Q: What does transition-state theory on r²SCAN+rVV10 (no better than guessing on published processes) give for the initial uptake of MoCl5 after the inhibitor aniline (100 Pa; a full layer wherever it stays) on bare Mo(110) vs. methylated amorphous SiO2 standing in for SiOCH, σ(Si-CH3) = 2.8 nm⁻², σ(OH) = 1.4 nm⁻² (partial pressure of the precursor: 10 Pa) (remark: this method missed its lab check on sticking probabilities; first steps on ideal surfaces, not a film's selectivity; one patch of a glass that a learned potential made; the limits are for a further step that takes 1 s or no time; the slab may have a lower form; this approach missed its lab check on selectivity; uptake on SiOCH is rough)?
A: The lower limit of log10 of the uptake-rate ratio Mo(110)/SiOCH at 400 °C is 1.9, the lower limit of log10 of the uptake-rate ratio Mo(110)/SiOCH at 550 °C is 1.6, the upper bound of log_10(r_Mo(110)/r_SiOCH), r = uptake rate, at 400 °C is 3.7 and the upper bound of log_10(r_Mo(110)/r_SiOCH), r = uptake rate, at 550 °C is 3.9.